DFT results

1. Pbcn HfO2 (111) slab in vacuum (5 cation layers), indexed on a 4.9 × 5.7 × 5.2 Å cell, with 4 H2O taken up on each face per 48 Å² cell: r²SCAN+rVV10 (remark: not checked against measurements; some molecules are loosely bound and turn easily; sensitive to the arrangement of H) magnitude of the vacuum-level offset between the two faces 0.42 eV, ionisation energy change ΔIE from the bare film (bulk band-edge reference, two-face average) -0.78 eV
2. a free-standing (-111) film of 5 cation layers cut from monoclinic (P21/c) ZrO2, with 3 NH3 taken up on each face per 44 Å² cell: PBEsol on r²SCAN+rVV10 geometries (remark: not checked against measurements; sensitive to the arrangement of H) magnitude of the vacuum-level offset between the two faces 0.00 eV
3. Pca2_1 Hf0.5Zr0.5O2 (010) slab in vacuum (4 cation layers), polar axis c, Hf and Zr in alternate planes, with 2 H2O taken up on each face per 27 Å² cell: HSE06 on r²SCAN+rVV10 geometries (remark: not checked against measurements; sensitive to the arrangement of H) magnitude of the vacuum-level offset between the two faces 0.00 eV, ionisation energy change ΔIE from the bare film (bulk band-edge reference, two-face average) -0.68 eV